Simulation summary

amorphous In-Ga oxide (In:Ga = 2:1), Ga atom (bonded to 4 O; 3.45 Å from the defect) at interstitial H (charge -1; as H on metal; nearest metals In at 1.8 Å, In at 1.8 Å, Ga at 3.0 Å, Ga at 3.1 Å and In at 3.3 Å) | r2SCAN (remark: not checked against measurements; a learned potential made the glass; usually not the lowest form at this charge; without the cell's charged background, about 0.2 eV higher per unit of positive charge; with the core hole its sign may differ) | initial-state Ga 1s binding-energy shift (relative to its element's mean in the defect-free film) -0.13 eV | initial-state Ga 1s binding-energy shift (relative to the same atom without the defect) -0.13 eV